antipolar orthorhombic Pbca ZrO₂, epitaxially strained to the (001) plane of the polar phase at +3% biaxial strain, in its own lowest-energy orientation by r2SCAN+rVV10 -> mean Zr charge state from Bader partitioning, positive for electron loss 2.69 e, mean O charge state from Bader partitioning, positive for electron loss -1.34 e
low quartz (SiO₂), (As_Si–N_O) defect complex, charge +1, spin 1/2, about C1 symmetry, nucleus: O with 1 Si at 1.67 Å and 1 As at 1.68 Å, 2.75 Å from the atom with the most spin by HSE -> a_iso(¹⁷O) -9.64 MHz, electron–nuclear dipolar coupling constant T for ¹⁷O (A∥ = A_iso + 2T) -4.99 MHz, ¹⁷O CQ -8.78 MHz, ηQ 0.30, Voronoi spin population of the atom 0.024 electrons, net s-electron spin within the atom's projector augmented-wave sphere 0.001 electrons
Ir (space group Fm3̄m), pure shear stress on the (001) plane in the [100] direction by r²SCAN (remark: past the first instability in r2SCAN) -> d_min(Ir–Ir) at peak stress (neighbor pairs of the unstrained lattice) 2.59 Å, length of the longest original Ir–Ir bond at the stress maximum 2.97 Å
Ir(acac)2 adsorbed on Si-terminated IrSi(011) (axes b < a < c), acac: acetylacetonate by optB88-vdW//rev-vdW-DF2 (remark: the same calculation in rev-vdW-DF2 missed its lab check) -> formation energy referenced to solid Ir and gas-phase CH₄, H₂O and H₂ 8.00 eV
gas-phase reaction SiCl(CH3)3 + SiH3OSiOSiH3 → Si(CH3)3(SiCl(OSiH3)2), second reactant: a molecular model of a twofold Si, which is a silylene; surface modeled: silica by transition-state theory with Eckart tunneling on r2SCAN-D4//ωB97X-D3(BJ) (remark: not checked against measurements) -> log10 k at 100 °C (high-pressure limit, k in cm³ molecule⁻¹ s⁻¹) -21.9, log10 k at 200 °C (high-pressure limit, k in cm³ molecule⁻¹ s⁻¹) -20.6, log10 k at 300 °C (high-pressure limit, k in cm³ molecule⁻¹ s⁻¹) -19.8, log10 k at 400 °C (high-pressure limit, k in cm³ molecule⁻¹ s⁻¹) -19.1
electron-induced loss of a singly charged hydrogen cation from gas-phase CF₃CHF leaving neutral CF₃CF and 2 free electrons, parent molecule: 1,2,2,2-tetrafluoroethyl radical by ωB97M-V//ωB97X-D3(BJ) (remark: not checked against measurements) -> minimum energy thermochemically required for the reaction at 0 K 17.50 eV
underdense amorphous InGaZnO₄ of density 4.75 g/cm³, Ga atom (bonded to 4 O at 1.81 to 1.91 Å) (the higher in coupling of 2 such), quenched structure 2, no defects by LAK on r2SCAN geometries (remark: such values missed their lab check; a learned potential made the glass) -> ⁷¹Ga NMR quadrupolar coupling parameter C_Q 17.9 MHz
alpha-Al₂O₃, vanadium replacing Al, q = -1, S = 3/2, without phonon–carrier scattering, orientational average by HSE06 (partly with r2SCAN force constants) + T-matrix and Boltzmann transport (remark: the same calculation in r2SCAN missed its lab check on dopants that give free carriers; the defect's scattering is probably a little low; leaves out scattering by the defect's spin or reorientation) -> concentration of defects at which the phonon thermal conductivity at 300 K falls by 10% 8.8e+19 cm⁻³
amorphous Ta₂O₅ surface with an OH density of 4.7 nm⁻², reaction O-H* + HfCl4 → O-HfCl3* + HCl at a full inhibitor layer of butylphosphonic acid (bound by BuPO3H2 + OH* → PC4H10O3* + H2O; 4.7 per nm²), less one molecule per cell,, cell footprint 1.27 nm², gas pressure set to 10 Pa by transition-state theory on r2SCAN+rVV10 (remark: not checked against measurements; an unconfirmed saddle; one patch of a glass that a learned potential made; the reference layer relaxed to a lower form; the slab has a lower form; with estimated vibrations) -> log10 of the net rate per site in s⁻¹ at 150 °C, for this reaction in the absence of competing ones -12.7, log10 of the net rate per site in s⁻¹ at 250 °C, for this reaction in the absence of competing ones -7.8, log10 of the net rate per site in s⁻¹ at 350 °C, for this reaction in the absence of competing ones -4.7
reaction SiH3CH3* → SiH2CH3* + H* on Si-terminated ZrSi2(021) (axes c < a < b) by RPBE//rev-vdW-DF2 (remark: not checked against measurements) -> ΔE_rxn (species adsorbed separately) -1.20 eV
anatase-phase TiO₂ with 1 Ti replaced by P and 1 O replaced by N in a cell of 8 formula units, lowest in energy of the arrangements tried, cell shape and volume relaxed, space group P1, parent anatase cell axes with a ≤ b by PBEsol on r2SCAN+rVV10 geometries (remark: not checked against measurements) -> average Born effective charge of Ti along the a axis 6.34 e, site-averaged b-axis Born effective charge of titanium 5.66 e, mean Born effective charge Z*cc of Ti 5.39 e, average Born effective charge of P along the a axis 4.70 e, site-averaged b-axis Born effective charge of phosphorus 4.50 e, mean Born effective charge Z*cc of P 4.48 e
Mo/Cu(111) (single adatom, B step, triangular microfacet) by GGA-PBEsol (remark: the same calculation in r2SCAN+rVV10 missed its lab check on metal adatoms; the adatom is metastable, as it's lower once it enters or rearranges the surface) -> adsorption energy at the step foot, relative to the free atom (negative = bound) -3.891 eV
gaseous AsH2(NEt2)⁺, doublet, cation of: (diethylamino)arsine by ωB97X-D3(BJ) (remark: the ion is at best metastable) -> net Hirshfeld charge on the As atom 0.37 e, Hirshfeld charge on each terminal H atom bonded to the central As 0.03 e, Hirshfeld partial charge on the diethylamino group 0.56 e, unpaired spin population on arsenic from Hirshfeld analysis 0.12, Hirshfeld spin population on each terminal H atom bonded to the central As 0.03, Hirshfeld ρ_spin(NEt2) 0.82
H-passivated 4H-SiC(0001) with one H atom per top-layer Si, reaction Si-H* + BuSH → Si-SBu* + H2 (BuSH = butanethiol), cell footprint 0.98 nm², gas pressure set to 10 Pa by transition-state theory on HSE06-D3(BJ)//r2SCAN+rVV10 (remark: r2SCAN+rVV10 missed its lab check on sticking probabilities; on the hexagonally stacked one of this polytype's two terraces) -> log10 of the net rate per site in s⁻¹ at 150 °C, for this reaction in the absence of competing ones -20.4, log10 of the net rate per site in s⁻¹ at 250 °C, for this reaction in the absence of competing ones -16.6, log10 of the net rate per site in s⁻¹ at 350 °C, for this reaction in the absence of competing ones -14.0, log10 of the net rate per site in s⁻¹ at 450 °C, for this reaction in the absence of competing ones -12.1
fluorinated wurtzite ZnO(0001), with 5.6 bridging F per nm², etch step *ZnF + HCl(g) → *ZnF-Cl + H (on 1 F) (HCl splitting its H-Cl bond), site with four O–Zn bonds (1.94, 2.01, 2.04, 2.05 Å) on one O in the starting structure, 1.08 nm² per cell by RPBE//r2SCAN+rVV10 (remark: not checked against measurements; the polar slab has an unscreened field) -> energy of reaction (infinitely separated reactants to product) -0.53 eV
monoclinic HfO2 (space group P21/c), Ta on Hf's site, charge +1, no free-carrier scattering, averaged over directions by PBEsol (partly with r2SCAN force constants) + T-matrix and Boltzmann transport (remark: the same calculation in r2SCAN missed its lab check on dopants that give free carriers; the defect's scattering is probably a little low; the change in the bonds probably reaches beyond the atoms calculated; the host's anharmonic force constants fit less well than usual) -> concentration of defects at which the phonon thermal conductivity at 300 K falls by 10% 6.1e+20 cm⁻³
Si, (As_Si–S_Si) defect complex, charge +1, atom: As with 3 Si at 2.37 Å, part of the defect by r2SCAN ΔSCF (remark: such values missed their lab check; one k-point can split like atoms by about 0.3 eV) -> As 3d XPS chemical shift vs. As on the Si site (q = +1) -1.16 eV, initial-state term of ΔEB(As 3d) (reference: As on the Si site, defect charge +1) -1.21 eV, final-state screening term in ΔEB(As 3d) relative to As_Si(q = +1) 0.05 eV
a-InGaZnO (In:Ga:Zn = 1:3:2), O atom (bonded to 2 In and 2 Zn at 1.99 to 2.24 Å), quenched structure 5, no defects by r2SCAN with semicore states (remark: such values missed their lab check; a learned potential made the glass) -> ¹⁷O QCC (C_Q) 1.95 MHz
Cu₂O(100) with bridging OH at an areal density of 5.6/nm², standing in for copper's native oxide, reaction MoOF4 → MoOF3* + F*, cell footprint 1.43 nm², gas pressure set to 10 Pa by transition-state theory on rev-vdW-DF2//r2SCAN+rVV10 (remark: this method missed its lab check on sticking probabilities; a lower path may exist; an electron probably moves on adsorption; with estimated vibrations) -> log10 k_fwd (k_fwd in s⁻¹, adsorbed reactant) at 250 °C 2.2
tungstenite (WS₂) (space group P6₃/mmc), Feᵢ, dopant-favourable growth limit, μ_Fe − μ_Fe(elemental) = 0 eV by r2SCAN+rVV10 with HSE06 band edges (remark: a lower state may be missing; not checked against measurements) -> E_form at the VBM (q = +2) 1.37 eV, E_form at the VBM (q = +1) 1.27 eV, E_form at the VBM (q = 0) 2.17 eV, E_form at the VBM (q = -1) 3.55 eV, E_form at the VBM (q = -2) 5.01 eV, defect formation enthalpy with the Fermi energy at midgap 2.06 eV
transition state for gas-phase ligand exchange between RhCl₃ and Si₂H₆ to give RhHCl₂ and SiH₃SiH₂Cl, S = 1 pathway by ωB97X-D3(BJ) -> Si-Cl distance (forming bond) 2.47 Å, Mayer bond order of the forming Si-Cl bond 0.46
amorphous In-Ga-Zn oxide (In:Ga:Zn = 5:1:6), O atom (bonded to 3 In and 1 Ga; 3.23 Å from the defect) at an O vacancy holding one H (charge +1; as H on metal; the missing O was bonded to 2 In and 2 Zn; nearest metals Zn at 2.0 Å, In at 2.2 Å, Zn at 2.2 Å, In at 2.3 Å and Ga at 3.7 Å) by r²SCAN (remark: such values missed their lab check; a learned potential made the glass) -> ¹⁷O QCC (C_Q) 2.82 MHz, asymmetry parameter η of the electric field gradient tensor 0.22
FCC Cu (111)/B20 CoSi (001) heterostructure, bottom-up sequence, lattice matching 14:4 (surface cells), largest strain 0.5%, in-plane rotation of close-packed rows 8° per successive crystal by r²SCAN (remark: an idealized interface) -> bottom Cu net Bader charge per unit interface area -0.1 e/nm², net Bader charge per unit area on the top CoSi 0.1 e/nm²
reaction Ni(EtCp)2* + O* → Ni(cyclo[C(CHCH3)CHCHCHCH])(EtCp)* + OH* on Ni(111) by harmonic transition-state theory on optB88-vdW//rev-vdW-DF2 (remark: the same calculation in rev-vdW-DF2 missed its lab check on barriers; the barrier may be too low, as DFT didn't follow the whole path) -> log10 k_fwd (s⁻¹ per site, unit coverages) at 200 °C 4.0, log10 k_fwd (s⁻¹ per site, unit coverages) at 300 °C 5.5, log10 k_fwd (s⁻¹ per site, unit coverages) at 400 °C 6.6, log10 of the backward rate constant in site⁻¹ s⁻¹ at 300 °C and unit coverages -5.9
cubic Y₂O₃, Oᵢ, charge +1, spin 1/2, about C1 symmetry, nucleus: Y with 6 O at 2.16 to 2.32 Å, 2.29 Å from the atom with the most spin by HSE -> Voronoi spin population of the atom -0.005 electrons, net s-electron spin within the atom's projector augmented-wave sphere -0.001 electrons, l = 1 component of the spin population in the atom's PAW sphere -0.003 electrons, d-orbital spin population in the atom's PAW sphere -0.006 electrons
a-InGaZnO (In:Ga:Zn = 5:1:3), Ga atom (bonded to 4 O at 1.80 to 1.90 Å), quenched structure 1, no defects by r²SCAN (remark: such values missed their lab check; a learned potential made the glass; the sign means little, as η is near 1) -> ⁷¹Ga NMR quadrupolar coupling parameter C_Q 18.4 MHz, asymmetry parameter η of the electric field gradient tensor 0.99
wurtzite AlN with La on 16.7% of the cation sites, (0001) film at -2% biaxial strain, one quasi-random Al40La8N48 cell by LDA (remark: the same calculation in r2SCAN+rVV10 missed its lab check) -> electromechanical coupling factor kt² 2.9 %
a-InZnO (In:Zn = 1:1), O atom (bonded to 2 In and 2 Zn; 2.39 Å from the defect) at an O vacancy holding one H (charge +1; as H on metal; the missing O was bonded to 3 In and 1 Zn; nearest metals In at 2.0 Å, In at 2.3 Å, In at 2.5 Å, Zn at 2.6 Å and Zn at 2.6 Å) by LAK on r2SCAN geometries (remark: such values missed their lab check; a learned potential made the glass) -> ¹⁷O QCC (C_Q) 1.15 MHz
SiH₃F* → SiH₃* + F* on the Si-terminated NbSi₂(101̄2) surface by rev-vdW-DF2 (remark: not checked against measurements) -> ΔE_rxn (species adsorbed separately) -0.07 eV
clean ruthenium (0001) surface, reaction Mo(MeCp)(CO)2(NO) → Mo(MeCp)(CO)(NO)* + CO* (Mo(MeCp)(CO)2(NO) = dicarbonyl(methylcyclopentadienyl)(nitrosyl)molybdenum), 1.01 nm² of surface per supercell by r2SCAN+rVV10 (remark: a structure isn't fully relaxed) -> dTS(Mo–C) of the bond cleaved in the reaction 2.66 Å, lower bound on the magnitude of the imaginary vibrational frequency at the transition state 101 cm⁻¹, ZPE correction to the transition-state energy, relative to the separated reactants -0.06 eV
Mo₂SbS₂ (space group P2₁/m), structure optimized with r2SCAN, axes chosen so that c > a > b by r2SCAN + Boltzmann transport with a constant mean free path (remark: not checked against measurements) -> transverse orbital magnetoresistance Δρ/ρ at Bλ = 100 T nm (averaged over three axes) 0.77 %, transverse orbital magnetoresistance Δρ/ρ at Bλ = 1000 T nm (averaged over three axes) 31 %, orbital contribution to the longitudinal magnetoresistance at Bλ = 100 T nm, averaged over x, y and z 0.44 %, orbital contribution to the longitudinal magnetoresistance at Bλ = 1000 T nm, averaged over x, y and z 15 %
amorphous In-Ga-Zn oxide (In:Ga:Zn = 2:1:3), Ga atom (bonded to 4 O; to 5 O without the defect; 3.86 Å from the defect) at interstitial H (charge +1; as a hydroxyl; nearest metals Zn at 2.4 Å, Zn at 2.4 Å, In at 2.7 Å, In at 2.8 Å and In at 2.8 Å) by r²SCAN (remark: not checked against measurements; a learned potential made the glass; without the cell's charged background, about 0.2 eV higher per unit of positive charge; with the core hole its sign may differ) -> initial-state chemical shift of the Ga 1s binding energy from its mean in the defect-free film 0.24 eV, initial-state gallium 1s core-electron binding energy minus that of the same atom without the defect 0.48 eV